gallium mononitride, calcium-on-gallium substitution, charge state -1
functional: r2SCAN meta-GGA
distance from Ca to N (the 3 nearest N): 2.22 Å
stretching force constant between Ca and N (the 3 nearest N): 8.1 eV/Å²
distance from Ca to N (the 4th nearest N): 2.25 Å
stretching force constant between Ca and N (the 4th nearest N): 7.1 eV/Å²